Crystal  Space group  System  Functional  Density of states within about 0.4 eV of the Fermi level [states/eV per atom]
zirconium vanadium bismuth carbide (Zr6V5BiC2)  R3m  well-separated dopants  optB88-vdW  1.181
intermetallic La3Rh2PtSn3  P31m  neutral tin on the rhodium site, 27-site supercell  r²SCAN  0.349
V4Pd3  P6/mmm  -  HISS+SOC  0.612
ZrCuGa  Imm2  neutral Cu-on-Ga antisite, 24-atom cell  GGA-PBEsol  0.719